hcp Ru asymmetric 22° GB (10 -9 -1 7)/(5 -11 6 7) with interstitial O, ML-potential energy ranking 100 of 136 (1 = lowest energy), solute loading 0.84 atoms per nm² | RPBE (remark: not checked against measurements) | segregation energy relative to the most stable bulk Ru site (negative = bound) -0.51 eV